DFT results

mBEEF gives NiCo2Si2 [Pmma] a theoretical band gap of 0.0 eV.
HSE06 predicts that the (010) surface of Fe2P2O7 [C2/m] (4.0 Å film) (remark: doubtful) has an ionization potential of 6.1 eV.